First-principles data

the aqueous oxidation of the Ge-Ge bond of GeH(GeH3)2-GeH3 (a cluster model of germanium) by H2O2 with NH3, 3 further explicit waters, etchant at 1 mol/L, its parts already together, one-step oxidation by ωB97M-V/C-PCM//B3LYP-D4 (remark: this method missed its lab check; the change with temperature is unreliable; ωB97M-V's barriers for Ge and SiGe are far above those from measured etch rates) → log10 of the pseudo-first-order Eyring rate constant per bond in s⁻¹ at 80 °C and 1 mol/L preassociated etchant -10.1
Si(100)-(2×1), with one H on each dimer atom, band of the antisymmetric C-H stretch of CH3 bonded to N (the lower in wavenumber of 2 such; 2 modes per cell) at the reacting site after the step Si-H* + Mo(NtBu)2(NMe2)2 → Si-Mo(NtBu)2(NMe2)* + HNMe2, 1.2 nm² cell by r2SCAN+rVV10 (remark: not checked against measurements; the product may have lower forms) → out-of-plane IR intensity per cell 17 km/mol
α-cristobalite SiO2(101) with a single-silanol surface concentration of 4.9 × 10¹⁴ cm⁻², reaction O-AlEt(OH)* + H2O → O-Al(OH)2* + C2H6 (co-reactant's ligand exchange; following O-H* + AlEt3 → O-AlEt2* + C2H6 and then O-AlEt2* + H2O → O-AlEt(OH)* + C2H6; the grafted Al is bonded to one O and one OH of the surface), 1.63 nm² supercell by HSE06-D3(BJ)//r2SCAN+rVV10 with a ωB97M-V cluster correction (remark: r2SCAN+rVV10 missed its lab check on barriers) → energy barrier relative to the adsorbed reactants 1.53 eV, transition-state energy relative to the separated reactants 0.47 eV, activation barrier for the reverse reaction, starting from the adsorbed products 2.28 eV
quartz-type germanium oxide, Mg(Ge), charge +1, spin 3/2, about C2 symmetry, nucleus: O with 1 Ge at 1.82 Å and 1 Mg at 1.97 Å, with the most spin, mean of 2 alike by DFT-HSE06 (remark: a lower, rearranged state exists; the ground state is unsure) → ¹⁷O isotropic hyperfine coupling constant -14.6 MHz, A_dip(¹⁷O) (A∥ = A_iso + 2A_dip) -44.6 MHz, nuclear quadrupole coupling constant of ¹⁷O -14.7 MHz, ηQ 0.61, integrated spin magnetization in the atom's Voronoi volume 0.918 electrons, site-projected net spin of s character (PAW sphere) 0.012 electrons
bare anatase TiO2(101), surface Ti atom (bonded to 5 O, and to Cl of the adsorbate; 0.8 Å below the adsorbate-free surface's top heavy atom) beside intact adsorbed SiMe3Cl, coverage 0.86 per nm² by r2SCAN ΔSCF on r2SCAN+rVV10 geometries (remark: its lab check passed, but had no case like this; at best metastable, as a reacted form is lower; less sure for a transition metal in a compound) → Ti 2p3/2 relative binding energy (substrate line set to zero) -0.06 eV, Ti 2p3/2 XPS shift due to initial-state effects, measured from the substrate's own peak -0.24 eV, Ti 2p3/2 final-state shift vs. the substrate line 0.18 eV
amorphous form of InGaZnO4, Ga atom (neighbours O at 1.88, 1.92, 1.97 and 2.05 Å; H at 1.63 Å; nearest metal Zn at 2.97 Å; 1.63 Å from the defect) at an O vacancy with one H 4.1 Å away (charge -1; as H on metal; the missing O was bonded to 2 Ga and 1 Zn; the metals nearest to the vacant site are In at 2.0 Å, In at 2.1 Å, In at 2.4 Å, Ga at 2.8 Å and Ga at 3.5 Å) by r2SCAN ΔSCF (remark: not checked against measurements; a learned potential made the glass; it may ionize in a larger cell; metals trap two of the electrons, and in HSE06 such forms are almost never as stable as charge +1; without the cell's charged background, about 0.2 eV higher per unit of positive charge) → Ga 2p core-level shift (CLS) from the mean Ga binding energy in the pristine film -0.46 eV
SiH3SiHSiH3 adsorbed on Ru/Si-terminated CsCl-type RuSi(110) precovered with 3.1 PF3 per nm², surface cell area 0.97 nm² by rev-vdW-DF2 (remark: this method missed its lab check on clean surfaces; an adsorbate has partly split; an adsorbed state may be short-lived; a bond is so stretched that an adsorbate may be little more than its pieces) → change in adsorbate binding energy from the clean surface (positive = weakened, negative = strengthened) 1.13 eV
ordered Ga0.75Al0.25P (P-43m), Cu(Ga), ordered alloy, chemical potentials referenced to the elemental phases by r2SCAN with HSE06 band edges + a polaron self-interaction correction (remark: not checked against measurements) → defect formation energy with EF halfway between the VBM and CBM 1.78 eV, lowest-formation-energy charge state at midgap -1 e
bare a-Al2O3, Cl atom (bonded to Ti, and to Al of the surface; one of 2 alike) of intact adsorbed TiCl4, at a coverage of 0.90/nm² by r2SCAN ΔSCF on r2SCAN+rVV10 geometries (remark: not checked against measurements; one small patch, and a learned potential made the glass; at best metastable, as a reacted form is lower) → Cl 2p3/2 binding energy shift relative to Cl bonded to Ti in gas-phase TiCl4 -0.69 eV, Cl 2p3/2 CLS in the initial-state approximation, relative to Cl bonded to Ti in isolated TiCl4 molecules -0.08 eV, electronic relaxation part of the chlorine 2p3/2 XPS shift, referenced to Cl attached to Ti in TiCl4 vapour -0.61 eV
bixbyite indium sesquioxide, Sn(In)–V(O), In sublattice position coordinated by 6 O atoms, mean separation 2.19 Å, total spin magnetization 1 μB (charge state +2), 0 μB (charge state +1) by DFT-r2SCAN (remark: one charge is never the lowest (negative U); the pair isn't bound at some charges; the host also self-traps holes; such barriers missed their lab check, and real ones can be far lower) → classical activation energy for hole capture at charge +1, from the CC diagram 0.10 eV
individual Zn atom on the (111) surface of Au by DFT-PBEsol (remark: the same calculation in r2SCAN+rVV10 missed its lab check on barriers) → minimum activation energy for surface diffusion by hopping 0.107 eV, barrier for replacement of a surface-layer atom by the adatom (exchange process) 0.720 eV
amorphous indium gallium zinc oxide (In:Ga:Zn = 2:3:1 in atomic ratio) with interstitial hydrogen, structure 8, 174 atoms per cell by HSE06 + transition-state theory with r2SCAN prefactors (remark: a learned potential made the glass; the activation energy is too high, to judge by measurements) → lg(D / cm² s⁻¹) at 100 °C, Fermi level at EC, with trapping at charge -1 -18.5
initially clean Ge(100)-p(2×2) (asymmetric dimers) with 4.7 HCl/nm² added, recoil ejection of H from the surface, H knocked outward at 0° to the surface normal, starting 0.50 Å below the highest atom, 1 H-Ge bond to the substrate, 1.28 nm² supercell at 0 K by r2SCAN molecular dynamics (remark: this method missed its lab check on differences between elements' cohesive energies) → threshold recoil energy 3.29 eV, recoil-threshold to frozen-atom-removal energy ratio 1.01
aqueous cleavage of the Si-H bond of SiF3-H by HF2⁻ with NH4⁺, 3 additional explicit water molecules, 1 M preassociated etchant, associative pathway by B3LYP-D4/C-PCM (remark: this method missed its lab check; rough, as its top isn't a saddle) → Gibbs energy change at 25 °C on going from the structure at the foot of the ωB97M-V barrier to the one at its top 30.9 kJ/mol
SnO2 (P42/mnm), rutile-type structure, in tension along [100], other stresses relaxed by DFT-r2SCAN (remark: this method missed its lab check; in r2SCAN an instability sets in before the peak) → ideal tensile strength (ITS, first local maximum in true stress) 26.7 GPa, σ_ideal/E 0.214
free-standing Hf0.5Zr0.5O2 slab (parent phase: non-polar orthorhombic Pbcn, orientation: (111), cation layers: 5), Miller indices referred to a 4.9 × 5.7 × 5.2 Å cell, alternating Hf and Zr planes, 1 HF adsorbed per 48 Å² cell on each surface by r2SCAN+rVV10 (remark: not checked against measurements; it may have no barrier to the lower form; sensitive to the arrangement of H; only metastable) → average net cation charge from Bader analysis in cation layer 1, counted from the termination with the higher vacuum level 2.65 e, average net cation charge from Bader analysis in cation layer 2, counted from the termination with the higher vacuum level 2.68 e, average net cation charge from Bader analysis in cation layer 3, counted from the termination with the higher vacuum level 2.68 e, average net cation charge from Bader analysis in cation layer 4, counted from the termination with the higher vacuum level 2.68 e, average net cation charge from Bader analysis in cation layer 5, counted from the termination with the higher vacuum level 2.65 e
ZrC (Fm-3m), dissolved W, rich limits set by the pure elements or spontaneous vacancies, ignoring other compounds by DFT-r2SCAN (remark: not checked against measurements) → activation energy for interstitial diffusion at equilibrium under Zr-rich conditions, referenced to the most stable site 8.96 eV, activation energy for interstitial diffusion at equilibrium under C-rich conditions, referenced to the most stable site 10.10 eV
dissociation of adsorbed CH3OH into adsorbed CH3O and H on I-precovered Mo(321) (6.3 I atoms per nm²), surface cell area 1.11 nm² by harmonic transition-state theory on optB88-vdW//rev-vdW-DF2 (remark: the same calculation in rev-vdW-DF2 missed its lab check on clean surfaces' barriers; the layer rearranges into a higher form than its reference, and a lower one may exist; any barrier to entering the layer is left out) → log₁₀ of the reaction probability per gas-surface collision at 300 °C, without blocking by the layer -1.1
ordered In0.75Al0.25As (P-43m), Bi(In), atomically ordered alloy by G0W0@r2SCAN + r2SCAN+rVV10 relaxation energies (remark: spin-orbit coupling matters here, and is left out; not converged with the cell's size; not checked against measurements) → charge-state transition level (+1/0) referenced to the VBM 0.72 eV
Ti(OMe)4 adsorbed on bare monoclinic ZrO2(-111), undissociated, 0.75 molecules/nm² by r2SCAN+rVV10 → net QTAIM charge of the adsorbate -0.06 e, vacuum level shift ΔE_vac due to adsorption -1.33 eV
magnesium and molybdenum co-doped tetragonal-phase HfO2 (P42/nmc), at 3.12% and 3.12% of cation sites, respectively, fully relaxed, single Hf30MgMoO64 SQS by r2SCAN+rVV10 → density 10.217 g/cc
carbon (Fd-3m), Be(C)–V(C), charge +1, spin 1/2, about Cs symmetry, nucleus: C with 4 C at 1.54 to 1.57 Å, 2.44 Å from the atom with the most spin by r2SCAN on HSE06 geometries (remark: may not be the lowest state of this charge) → integrated spin magnetization in the atom's Voronoi volume 0.020 electrons
adsorbate-free W (110) facet, O atom (in C5H7CuO2; bonded to C and Cu) of the adsorbed product of the step Cu(acac)2 → Cu(acac)* + acac*, at a coverage of 0.88/nm² by r2SCAN+rVV10 (remark: the product may have lower forms) → internuclear distance of the oxygen-carbon bond 1.25 Å, internuclear distance of the oxygen-copper bond 1.97 Å, height above the topmost non-hydrogen atom of the adsorbate-free surface 3.4 Å
a free-standing (100) film of 6 cation layers cut from polar orthorhombic (Pca21) Hf0.5Zr0.5O2, polar axis c, Hf and Zr in alternate planes, 1×2 cell, bare, doped with 1 Ba for Hf and 1 O vacancy per 51 Å² cell, dopants in the outermost cation layer at the face with the lower vacuum level before doping by one-shot HSE06 on r2SCAN+rVV10 orbitals and geometries (remark: the same calculation in r2SCAN+rVV10 missed its lab check) → segregation energy of barium relative to its mid-film position, negative means favorable -2.758 eV per Ba